Computed values

At the PET-OMAD-S (machine-learned potential) level, monoclinic AuCu<sub>5</sub>Sn<sub>4</sub>Bi<sub>2</sub> [Cm] shows a volume of 19.8 Å³ per atom.
According to PET-OMat-S (machine-learned potential), trigonal Hg<sub>2</sub>Mg<sub>2</sub>S<sub>3</sub>Se [P3m1] has a volume of 25.9 Å³ per atom.
At the DFT-PBEsol level, HgZnTe2 [P3m1] shows a lattice constant a of 4.436 Å, a lattice constant c of 7.326 Å, a density of 6.934 g/cm³ and a mean distance to the nearest neighbour of 2.685 Å.
At the DFT-PBEsol level, cubic LiPdGa<sub>2</sub> [Fm-3m] (+1.6% biaxial strain in the (001) plane) shows a lowest optical phonon at the zone centre (negative if imaginary) of 141.2 cm⁻¹.